DFT (PBEsol) predicts that chlorine replacing selenium (Cl_Se) in Pb₂MgS₂Se (space group P3m1, No. 156) (1 out of 4) has an energy of substitution of -0.34 eV.

PET-OMat-S (machine-learned potential) predicts that hafnium diantimonide (space group I4/mcm, No. 140) has an enthalpy of formation of -0.37 eV/atom.

vdW-DF3-opt1 predicts that the Mo₂TaSi₆ (100) surface (space group C2/m, No. 12) (11.8 Å thick film) has a DOS near EF (about ±0.2 eV) of 0.359 states/eV per atom.

MS-PBEl predicts that ZnBa₂NAs (space group P2₁/m, No. 11) has a computed E_gap of 0.81 eV.

DFT-LDA gives a tellurium substitutional (Te_Si) in diamond cubic silicon (space group Fd3̄m, No. 227) (1 out of 54) (remark: doubtful) a computed largest spacing between adjacent energy levels near the Fermi level of 0.251 eV. Measurements on undoped Si (crystalline, Fd-3m) find a band gap of 1.1 eV.

PET-OMat-S (machine-learned potential) predicts that the Ga₃CuTi₃ (100) surface (space group C2/m, No. 12) (9.8 Å thick film) has an E_surf of 1.87 J/m^2.

DFT-LDA gives zinc replacing magnesium (Zn_Mg) in InZr₂Mg (space group P4/mmm, No. 123) (1 out of 8) (remark: doubtful: it includes the strain energy of another functional's geometry) an energy of substitution of -0.31 eV.

HSE06 hybrid DFT gives AlPtHf (space group P6̄2m, No. 189) a computed E_gap of 0.00 eV.

vdW-DF-cx predicts that AlInLa (space group Pnma, No. 62) (remark: doubtful: it includes the strain energy of another functional's geometry) has an enthalpy of formation of -0.48 eV/atom.

optB86b-vdW gives a neutral vacant lead site (Va_Pb) (site 1 of 3) in Pb₅Se₃Te₂ (space group Immm, No. 71) (calculated in a cell of 30 atoms) a computed largest spacing between adjacent energy levels near the Fermi level of 0.638 eV and a computed E_LUMO − E_HOMO of 0.000 eV.

HSE06 hybrid DFT gives Al₂Ga₃ScN₆ (space group R3, No. 146) a computed largest spacing between adjacent energy levels near the Fermi level of 3.977 eV and a computed E_LUMO − E_HOMO of 3.977 eV.

DFT-LDA gives the (11-20) surface of YAgAl (space group P-6m2) (11.4 Å film) (remark: doubtful: the cells may differ in a second way, such as a distortion that only some of them made, so their differences needn't come from the stated change) a DOS near EF (about ±0.2 eV) of 0.777 states/eV per atom.

HSE06 hybrid DFT predicts that hafnium replacing titanium (Hf_Ti) (site 1 of 2) in SnTi₄C₂Se (space group P6̄m2, No. 187) (1 out of 16) (remark: doubtful: it includes the strain energy of another functional's geometry) has an energy of substitution of 0.21 eV.

WC predicts that selenium replacing iodine (Se_I) in MgH₄O₂I₂ (space group C2/m, No. 12) (1 out of 6) has a M_tot per cell of 1.001 Bohr magnetons and a maximum local spin moment of 0.362 Bohr magnetons.

DFT (PBEsol) predicts that the InRu₂Ta (110) surface (space group Fm3̄m, No. 225) (6.7 Å thick film) has a work function of 4.50 eV.

r²SCAN-L predicts that Bi₂FeZr₃Hf₃ (space group P31m, No. 157) has a DOS near EF (about ±0.4 eV) of 0.914 states/eV per atom.